Simulation summary

| Formula | Symmetry | System | Functional | Average nearest-neighbor distance [Å] | Distance between the top and bottom atomic planes of the slab [Å] | Minimum interatomic distance [Å] |
|---|---|---|---|---|---|---|
| MnCu2Ga | Fm-3m | (110) surface, 6.2 Å film | DFT-PBEsol | 2.522 | 4.249 | 2.516 |